NiSbO2I (P21/m, no. 11) by r2SCAN+U+rVV10 -> hole DOS mass mdh 2.8 m₀, effective density of states in the valence band at 300 K 1.2e+20 cm^-3, splitting between the top valence band and the next same-spin band 0.24 eV
Sc6Ge2TeS3 (C2/m, no. 12) by r2SCAN -> heat of formation -1.59 eV per atom
ScNi5P2 (Immm, no. 71) by r2SCAN -> μ_0M_s 0.12 T, spin polarization at EF -22 %
PdPt9Cu2 (P4/mmm, no. 123) by r2SCAN -> Re(ε) at 633 nm -21, imaginary relative permittivity (2nk) at 633 nm 22
AgInSiSe4 (I-4) by r2SCAN+rVV10 -> electric field gradient Vzz at Si 1.03 ×10²¹ V/m², EFG asymmetry parameter η at the Si site 0.00, electric field gradient Vzz at Se -23.7 ×10²¹ V/m², EFG asymmetry parameter η at the Se site 0.80
Mg2IrCu (P4/mmm, no. 123) by r2SCAN -> unscreened Drude ħω_p 5.49 eV, smallest principal Drude plasma energy ħω_p 5.40 eV, lowest plasmon frequency 15.44 eV, quasi-static Q_LSPR (−ε1/ε2) at 633 nm 0.78, αs (opaque sample) 33 %, daylight transmittance of a 10 nm film 28 %
ZrAl2Si (Cmcm, no. 63) by r2SCAN -> plasma frequency ωp 3.56 eV, rms Fermi velocity ⟨v_F²⟩^(1/2) 5.55 ×10⁵ m/s, product of electrical resistivity ρ and carrier mean free path λ 23.1 ×10⁻¹⁶ Ω m², lowest free-carrier plasma energy 3.08 eV, maximum plasma frequency 4.34 eV, ρ × λ (best axis) 15.6 ×10⁻¹⁶ Ω m²
Na4Lu(CO3)3F (Cc, no. 9) by r2SCAN shifted to the HSE06 gap -> direct absorption onset at α = 1 μm⁻¹ 6.98 eV, computed excess of the optical onset over the energy gap 0.38 eV, direct absorption onset at α = 10 μm⁻¹ 8.31 eV, optical absorption coefficient for vertical transitions at a wavelength of 589 nm 0.00 per μm, ideal solar cell efficiency for a 0.5 μm thick absorber with direct absorption only 0.0 %
Ba2NiRhIn4 (Amm2) by r2SCAN -> spectral width of the hyperbolic regime 0.00 eV, mean imaginary part of the interband dielectric function from 800 to 2500 nm 33
Ca3Ni6Sb4As2 (Immm, no. 71) by r2SCAN -> electronic DOS at the Fermi energy 0.48 per eV per atom
PdSBr2 (P-1) by r2SCAN+rVV10 -> S–Br nearest-neighbor distance 2.23 Å, Pd–S nearest-neighbor distance 2.28 Å, Pd–Br nearest-neighbor distance 2.52 Å
AuV2S4 (Imm2, no. 44) by r2SCAN -> heat of formation -0.90 eV per atom